DFT results

| compound | space group | system | functional | remark | initial-state ΔBE(Hf 4f) vs. defect-free crystal (single atom at r = 3.1 Å from defect center) [eV] | initial-state ΔBE(Hf 4f) vs. defect-free crystal (single atom at r = 3.3 Å from defect center) [eV] | initial-state ΔBE(Hf 4f) vs. defect-free crystal (single atom at r = 3.6 Å from defect center) [eV] |
|---|---|---|---|---|---|---|---|
| monoclinic HfO2 | P21/c | Mg on Hf's site next to interstitial Cu, charge -3 | r2SCAN | such values missed their lab check, which had only other elements | -1.05 | -0.51 | -1.02 |